First-principles data

1. monoclinic Np3ScNa4N8 (space group C2/m), 237Np Mössbauer spectrum: r2SCAN meta-GGA mean isomer shift against NpAl2 -41 mm/s
2. monoclinic Np3GaRb2O12 (space group C2/m), 237Np Mössbauer spectrum: r2SCAN meta-GGA mean isomer shift against NpAl2 -68 mm/s
3. triclinic Np2Na2RbO7 (space group P-1), 237Np Mössbauer spectrum: r2SCAN meta-GGA mean isomer shift against NpAl2 -46 mm/s
4. triclinic NpLa3O7 (space group P-1), 237Np Mössbauer spectrum: r2SCAN meta-GGA mean isomer shift against NpAl2 -35 mm/s
5. monoclinic HfNp2UN4 (space group P2/m), 237Np Mössbauer spectrum: r2SCAN meta-GGA mean isomer shift against NpAl2 1 mm/s
6. K4YNp3O12 (space group C2/m), 237Np Mössbauer spectrum: r2SCAN meta-GGA mean isomer shift against NpAl2 -53 mm/s